Simulation summary

TASK gives N on O's site near the interface of amorphous Al2O3 on amorphous InGa3Zn2O8 (2.5 Å into the amorphous InGa3Zn2O8 from interface 1, at a site bonded to 2 Ga + 2 Zn) (remark: one site in one model; a metastable level in HSE06; the glass itself may hold the carrier; includes a wider rearrangement of the stack; not converged with the cell's size; an unsure charge correction; the same calculation in HSE06 missed its lab check) a transition level above valence band of amorphous InGa3Zn2O8 (+5/+4) of 2.40 eV and a transition level above valence band of amorphous InGa3Zn2O8 (+4/+3) of 0.51 eV.
HISS predicts that In-on-Hf substitutional defect near the amorphous HfO₂/amorphous InGa₃Zn₂O₈ heterointerface (layer: amorphous HfO₂, distance from interface 2: 0.6 Å, bonded atoms: 6 O) (remark: one site in one model; includes a wider rearrangement of the stack; involves a charge at which the stack's own anions bond to each other; not converged with the cell's size; the same calculation in HSE06 missed its lab check) has a transition level above valence band of amorphous InGa3Zn2O8 (+1/-1) of 2.16 eV.